Calculated properties

Cu2AlS3 (Imm2), (011) surface, ending in half a plane of Cu over S and Al / r²SCAN / work function φ 6.37 eV
wurtzite ZnO (P63mc), In on Zn's site next to a vacancy of O / r²SCAN / E_bind (positive if bound) for In_Zn[1+] + V_O[2+] ⇌ (In_Zn–V_O)[3+] -1.24 eV / E_bind (positive if bound) for In_Zn[1+] + V_O[0] ⇌ (In_Zn–V_O)[1+] 0.49 eV
Y2S3 (#62), S_i / r2SCAN with HSE06 band edges (remark: further charges may be stable) / zero-phonon line for electron capture in charge state +1 0.78 eV / reorganisation energy λ for electron capture by a centre of charge +1 0.72 eV / ⟨ħω⟩ (e⁻ capture, initial q = +1) 24 meV / lower bound on the Huang–Rhys factor S for electron capture in charge state +1 29.6 / classical electron capture barrier for charge state +1 0.00 eV
MnSb2F12 (#2), (0 1 1) slab, top layer F, then F and F, from the bulk band edges / r2SCAN+U+rVV10 / E_vac − E_CBM 5.89 eV
Cr2AlC MAX phase (#194), dilute Si impurity / r²SCAN (remark: it replaces Al; with a chemical potential of -0.51 eV for the replaced atom) / heat of solution with respect to the pure elemental solute -0.32 eV
C9H21P (#2), N_C, Wyckoff position 2i (0.22, 0.33, 0.44) / r2SCAN+rVV10 with HSE06 band edges / unpaired electron count at charge +1 0.00 / unpaired electron count at charge 0 1 / unpaired electron count at charge -1 0.00
gittinsite (CaZrSi2O7), La_Ca / HSE06 (remark: further charges may be stable) / (1+/0) charge transition level above the VBM 5.81 eV / (1+/0) charge transition level below the CBM 0.79 eV
TbPt2Si (Pnma), (010) surface, ending in Pt over Pt / r²SCAN / work function φ 4.56 eV
ordered Mg0.125Zn0.875Se (#216), V_Mg migration, ion charge: 2, path: the easiest / r2SCAN on a learned potential's paths / E_m (hops between the migrating species' own sites only) 2.08 eV
2H-MoS2, C_i, at the allowed chemical potentials that minimize its formation energy / r2SCAN+rVV10 with HSE06 band edges / defect formation energy E^f for a mid-gap Fermi level 3.64 eV
K2Cd(SeO3)2 (#166), In_Cd, at the allowed chemical potentials that minimize its formation energy / r2SCAN with HSE06 band edges (remark: further charges may be stable) / defect formation energy E^f for a mid-gap Fermi level 0.40 eV
CoNi2 (Immm), (001) surface, ending in Ni over Co / r²SCAN / work function φ 4.50 eV